Simulation summary

[r²SCAN] BaIn2Sn9 (R-3m): mean Bader effective charge QB of Ba = 1.31 e, mean Bader effective charge QB of In = 0.19 e, mean Bader effective charge QB of Sn = -0.19 e
[r²SCAN] Ni9Zn2Ga (P4/mmm): mean Bader effective charge QB of Ni = -0.12 e, mean Bader effective charge QB of Zn = 0.32 e, mean Bader effective charge QB of Ga = 0.46 e
[r2SCAN+rVV10] SrCa2PbSe4 (P2/m): mean Bader effective charge QB of Sr = 1.50 e, mean Bader effective charge QB of Ca = 1.50 e, mean Bader effective charge QB of Pb = 0.97 e, mean Bader effective charge QB of Se = -1.37 e
[r²SCAN] Mg4Cu3 (P6/mmm): mean Bader effective charge QB of Cu = -1.23 e
[r2SCAN+rVV10] C13H12FNO4 (P-1): mean Bader effective charge QB of C = 0.42 e, mean Bader effective charge QB of H = 0.11 e, mean Bader effective charge QB of O = -1.19 e, mean Bader effective charge QB of N = -1.35 e, mean Bader effective charge QB of F = -0.70 e
[r²SCAN] Hf3Ti (P6_3/mmc): mean Bader effective charge QB of Hf = -0.18 e, mean Bader effective charge QB of Ti = 0.56 e
[r2SCAN+rVV10] Eu3Si2As4 (P2_1/c): mean Bader effective charge QB of Eu = 1.38 e, mean Bader effective charge QB of Si = 0.79 e, mean Bader effective charge QB of As = -1.43 e
[r²SCAN] EuScSi2O7 (C2): mean Bader effective charge QB of Eu = 2.17 e, mean Bader effective charge QB of Sc = 2.18 e, mean Bader effective charge QB of Si = 3.32 e, mean Bader effective charge QB of O = -1.57 e
[r2SCAN+rVV10] PbBi2S4 (Pnma): mean Bader effective charge QB of Pb = 1.11 e, mean Bader effective charge QB of Bi = 1.37 e, mean Bader effective charge QB of S = -0.96 e
[r²SCAN] Fr2YbF6 (P-62m): mean Bader effective charge QB of Fr = 0.94 e, mean Bader effective charge QB of Yb = 2.47 e, mean Bader effective charge QB of F = -0.73 e
[r²SCAN] MgMnFe2C (P4/mmm): mean Bader effective charge QB of Mg = 1.54 e, mean Bader effective charge QB of Mn = 0.23 e, mean Bader effective charge QB of Fe = -0.04 e, mean Bader effective charge QB of C = -1.68 e
[r²SCAN] BaLa2O4 (Cmcm): mean Bader effective charge QB of Ba = 1.53 e, mean Bader effective charge QB of La = 2.06 e, mean Bader effective charge QB of O = -1.41 e
[r²SCAN] SrCo2Si2 (Cmcm): mean Bader effective charge QB of Sr = 1.41 e, mean Bader effective charge QB of Co = -0.70 e, mean Bader effective charge QB of Si = 0.00 e
[r²SCAN] Sc5Sb4Se (Immm): mean Bader effective charge QB of Sc = 1.59 e, mean Bader effective charge QB of Sb = -1.63 e, mean Bader effective charge QB of Se = -1.46 e
[r²SCAN] Li3Ce2ZrSe6 (C2/m): mean Bader effective charge QB of Li = 0.91 e, mean Bader effective charge QB of Ce = 1.76 e, mean Bader effective charge QB of Zr = 1.86 e, mean Bader effective charge QB of Se = -1.35 e
[r²SCAN] CaPdGa2Si (Cmcm): mean Bader effective charge QB of Ca = 1.41 e, mean Bader effective charge QB of Pd = -1.02 e, mean Bader effective charge QB of Ga = 0.08 e, mean Bader effective charge QB of Si = -0.56 e
[r2SCAN+rVV10] LaZrSb3 (Pbcm): mean Bader effective charge QB of La = 1.52 e, mean Bader effective charge QB of Zr = 1.33 e, mean Bader effective charge QB of Sb = -0.95 e
[r²SCAN] Ni5IrGe2 (Pbam): mean Bader effective charge QB of Ni = 0.01 e, mean Bader effective charge QB of Ir = -0.75 e, mean Bader effective charge QB of Ge = 0.36 e
[r²SCAN] Mg4Pd15Zn (P4/mmm): mean Bader effective charge QB of Mg = 1.62 e, mean Bader effective charge QB of Pd = -0.47 e, mean Bader effective charge QB of Zn = 0.58 e
[r2SCAN+rVV10] C23H27N3O3S (P1): mean Bader effective charge QB of C = 0.09 e, mean Bader effective charge QB of H = 0.10 e, mean Bader effective charge QB of O = -1.42 e, mean Bader effective charge QB of N = -1.30 e, mean Bader effective charge QB of S = 3.41 e
[r²SCAN] Sc3PtZn3Si2 (P-62m): mean Bader effective charge QB of Sc = 1.57 e, mean Bader effective charge QB of Pt = -1.74 e, mean Bader effective charge QB of Zn = 0.01 e, mean Bader effective charge QB of Si = -1.50 e
[r²SCAN] Ti4NiGe3 (I4/mcm): mean Bader effective charge QB of Ti = 1.14 e, mean Bader effective charge QB of Ni = -0.29 e, mean Bader effective charge QB of Ge = -1.43 e
[r2SCAN+rVV10] KPbLaBr6 (P-31c): mean Bader effective charge QB of K = 0.86 e, mean Bader effective charge QB of Pb = 1.22 e, mean Bader effective charge QB of La = 2.02 e, mean Bader effective charge QB of Br = -0.68 e
[r2SCAN+rVV10] Rb2NaSbCl6 (Fm-3m): mean Bader effective charge QB of Rb = 0.90 e, mean Bader effective charge QB of Na = 0.87 e, mean Bader effective charge QB of Sb = 1.73 e, mean Bader effective charge QB of Cl = -0.73 e
[r²SCAN] NbPtSi (Pnma): mean Bader effective charge QB of Nb = 1.21 e, mean Bader effective charge QB of Pt = -1.58 e, mean Bader effective charge QB of Si = 0.37 e
[r²SCAN] InF3 (Pm-3m): mean Bader effective charge QB of In = 2.27 e, mean Bader effective charge QB of F = -0.76 e
[r²SCAN] BaCoZn2Ga (P4/mmm): mean Bader effective charge QB of Ba = 1.18 e, mean Bader effective charge QB of Co = -0.61 e, mean Bader effective charge QB of Zn = -0.17 e, mean Bader effective charge QB of Ga = -0.22 e
[r²SCAN] Y2AlB2 (Cmmm): mean Bader effective charge QB of Y = 1.52 e, mean Bader effective charge QB of Al = -0.77 e, mean Bader effective charge QB of B = -1.14 e
[r²SCAN] Sc3AgAl3Si2 (P-62m): mean Bader effective charge QB of Sc = 1.48 e, mean Bader effective charge QB of Ag = -2.63 e, mean Bader effective charge QB of Al = 1.11 e, mean Bader effective charge QB of Si = -2.57 e
[r²SCAN] SrMnIn4 (Cmcm): mean Bader effective charge QB of Sr = 1.34 e, mean Bader effective charge QB of Mn = 0.16 e, mean Bader effective charge QB of In = -0.38 e
[r2SCAN+rVV10] ZrAs2Te (Pm): mean Bader effective charge QB of Zr = 1.67 e, mean Bader effective charge QB of As = -0.37 e, mean Bader effective charge QB of Te = -0.94 e
[r²SCAN] SrMgZn2F8 (Cmmm): mean Bader effective charge QB of Sr = 1.72 e, mean Bader effective charge QB of Mg = 1.80 e, mean Bader effective charge QB of Zn = 1.52 e, mean Bader effective charge QB of F = -0.82 e